r²SCAN run on Ir2HfAl in I4/mmm, no. 139 finished: volume per atom = 15.6 Å³ per atom